Simulation summary

Compound	Symmetry	Functional	Mean distance d_avg of the 6 nearest atoms from the Cd site [Å]
CdSnCl4	C2/m	rev-vdW-DF2	2.673